## gallium phosphide, interstitial Fe atom (Feᵢ)
r²SCAN results
remark: a lower state may be missing
number of unpaired spins in charge state +2: 4
number of unpaired spins in charge state +1: 3
number of unpaired spins in charge state 0: 2
on-site magnetic moment of Fe in the +2 charge state, integrated over the PAW sphere: 3.04 Bohr magnetons
on-site magnetic moment of Fe in the +1 charge state, integrated over the PAW sphere: 2.65 Bohr magnetons
on-site magnetic moment of Fe in the 0 charge state, integrated over the PAW sphere: 2.12 Bohr magnetons

## a-InGaZnO₄ obtained at a quenching rate of 3 K ps⁻¹, O atom (bonded to 2 In and 1 Ga; 3.39 Å from the defect) at an O vacancy (charge +2; the missing O was bonded to 2 In and 1 Zn; nearest metals In at 2.2 Å, Zn at 2.5 Å, Ga at 2.9 Å, In at 3.4 Å and Zn at 3.5 Å)
r²SCAN results
remark: such values missed their lab check; a learned potential made the glass; the sign means little, as η is near 1
¹⁷O quadrupole coupling constant (C_Q): -4.04 MHz
η (EFG): 0.92

## polar orthorhombic (Pca21) ZrO2 with Al on 6.25% of the cation sites and compensating vacancies on 1.56% of the O sites, (111) film at -1% biaxial strain, one quasi-random Zr30Al2O63 cell, single domain, axis 1 the long one and 3 along the polarization as counted from fluorite
LDA results
remark: not checked against measurements
31 component of the piezoelectric stress tensor e: 0.44 C m⁻²
32 component of the piezoelectric stress tensor e: -3.40 C m⁻²
15 component of the piezoelectric stress tensor e: 0.36 C m⁻²
24 component of the piezoelectric stress tensor e: 1.12 C m⁻²

## β-gallium oxide (C2/m), W dopant on a Ga site (WGa), on the Ga site with 6 O neighbours at a mean 2.00 Å, net spin 2 μB at charge +1 and 3 μB at charge 0
r²SCAN results
remark: one charge would lose its carrier to a band; the host also self-traps holes; such values missed their lab check
free-to-bound emission linewidth at 0 K (hole capture in charge state 0): 0.52 eV

## gas-phase dissociative electron attachment e⁻ + Ge(OH)(OtBu) → Ge(OH) + OtBu⁻
B2GP-PLYP-D3(BJ)//ωB97X-D3(BJ) results
remark: not checked against measurements
0 K thermochemical threshold energy: 2.31 eV

## F on O's site in amorphous In-Zn oxide (In:Zn = 1:3), at an O site originally bonded to Zn at 1.96 Å, Zn at 1.96 Å, Zn at 1.99 Å, In at 2.18 Å, Fermi level at the conduction band minimum, against ½F2 and ½O2
HSE06 results
remark: a learned potential made the glass; not checked against measurements; one site in one model; may include the glass's own relaxation
formation energy of the defect in the +1 charge state: -1.22 eV
formation energy of the defect in the -1 charge state: 1.91 eV

## clean W(110) surface, reaction iPrOH → C3H7O* + H* (by C-H scission; iPrOH = isopropanol), 1.13 nm² cell
rev-vdW-DF2//r²SCAN+rVV10 results
remark: not checked against measurements
reaction energy to the adsorbed products, relative to the separated reactants: -1.55 eV

## shorted metal/GaN/metal structure ((0001)-oriented wurtzite film, Re(0001) electrodes), 8 cation planes thick, hcp Re strained to fit the film, abrupt single-domain model
r²SCAN+rVV10 results
remark: not checked against measurements
internal electric field along the film normal (positive along the polarization): 5.0 MV/cm

## the reaction CH3N* → CH2N* + H* on Al/Co-terminated CoAl(110)
harmonic transition-state theory on RPBE//rev-vdW-DF2 results
log10 k_fwd (s⁻¹) at 200 °C: 8.3
log10 k_fwd (s⁻¹) at 300 °C: 9.0
log10 k_fwd (s⁻¹) at 400 °C: 9.5
log10 of the reverse reaction rate per site in s⁻¹ at unit coverages and 300 °C: 5.6

## gaseous GaMe2(acac), name: (acetylacetonato)dimethylgallium
r²SCAN-D4//ωB97X-D3(BJ) results
remark: not checked against measurements
VIE: 8.08 eV
ionization energy (adiabatic): 7.91 eV
EA_ad: 0.48 eV
vertical electron detachment energy of the anion: 0.78 eV

## bare Ru(0001) surface, ordered monolayer of the amine C4H11N (R-NH2 → RNH2*, R = butyl), 4.54 molecules per nm², 2 per cell
BEEF-vdW on rev-vdW-DF2 geometries results
remark: this kind of calculation missed its lab check; such changes were mostly too negative
change in work function after coating (Δφ): -2.82 eV

## isolated system of one neutral cesium atom and one neutral thallium atom, lowest electronic state found, relative to the separate atoms
scalar-relativistic r²SCAN results
remark: not checked against measurements; lacks spin-orbit coupling, which matters here
interaction energy ΔE_int at 1.2 Å: 163.5 eV
interaction energy ΔE_int at 1.3 Å: 110.2 eV
interaction energy ΔE_int at 1.4 Å: 75.61 eV
interaction energy ΔE_int at 1.5 Å: 52.58 eV
interaction energy ΔE_int at 1.6 Å: 36.92 eV
interaction energy ΔE_int at 1.8 Å: 18.53 eV